Computed values

formula & symmetry & system & theory & remark & result \\
\hline
6H-perovskite Ba$_3$CaRu$_2$O$_9$ & - & neutral calcium self-interstitial (Ca$_{\mathrm{i}}$), 30-atom supercell & GGA-PBEsol & not the ground state; doubtful: a missing or small moment may come from starting with too little spin, or none & net spin magnetic moment per cell 6 Bohr magnetons; maximum local spin moment 0.968 Bohr magnetons \\
rubidium triiodide (RbI$_3$) & #62 & (010) surface, slab thickness = 13.1 Å & DFT-LDA & - & theoretical minimum direct energy gap 1.867 eV \\
Ru$_6$Pt$_4$CuNiAl$_4$ & #139 & - & GGA-PBEsol & - & electronic DOS in a window of about ±0.4 eV centered on the Fermi energy 0.887 states/eV per atom; ΔE$_{mix}$ vs. P4/mmm Ru$_3$Pt$_2$NiAl$_2$ and P4/mmm Ru$_3$Pt$_2$CuAl$_2$ -0.342 meV per atom \\
Ca2Ni3CuSi2 & P3m1 & (11-20) surface, 7.9 Å film & GGA-PBEsol & - & workfunction 4.00 eV \\
MoPd$_9$Ag$_2$ & #123 & - & BLYP & - & electronic DOS in a window of about ±0.4 eV centered on the Fermi energy 1.000 states/eV per atom \\
TiRu$_2$Ge & #225 & - & GGA-PBEsol & - & electronic DOS in a window of about ±0.4 eV centered on the Fermi energy 0.150 states/eV per atom \\
Y$_2$Pd$_3$RhGe$_4$ & #115 & - & r²SCAN & - & electronic DOS in a window of about ±0.4 eV centered on the Fermi energy 0.468 states/eV per atom \\
Mg2IrInO6 & R3 & - & optB88-vdW & not the ground state & maximum local spin moment 1.073 Bohr magnetons \\
B4PAs2Sb & R3m & neutral As vacancy (site 1 of 2), 32-atom cell & HSEsol & doubtful: the cell, or its vacuum, may be too small for this result & theoretical largest eigenvalue gap in the neighborhood of the Fermi level 1.355 eV; theoretical gap between the highest occupied and lowest unoccupied levels 1.355 eV; maximum local spin moment 0.341 Bohr magnetons \\
AuPO4 & C2/c & - & DFT-LDA & - & theoretical largest eigenvalue gap in the neighborhood of the Fermi level 1.628 eV; theoretical gap between the highest occupied and lowest unoccupied levels 1.628 eV \\
Ir$_4$Co$_3$Ru$_2$ & #44 & - & PET-OMat-S (machine-learned potential) & - & Hill shear modulus 168.9 GPa; E$_{VRH}$ 405.7 GPa; maximum zone-centre phonon frequency ω$_{max}$ of the modelled cell 227.9 1/cm; ΔE$_{mix}$ vs. I4/mmm Ir$_4$Co$_5$ and I4/mmm Ir$_4$Ru$_5$ 47.26 meV per atom; Poisson's ratio from the Hill-averaged bulk and shear moduli 0.201; longitudinal wave velocity of the polycrystalline aggregate 5.293 km/s \\
Zn$_3$Al$_2$Zr$_3$N$_8$ & #8 & neutral zirconium-site vacancy (V$_{\mathrm{Zr}}$) (site 2 of 2), 32-atom supercell & DFT-LDA & - & net spin magnetic moment per cell 3.956 Bohr magnetons; maximum local spin moment 1.064 Bohr magnetons \\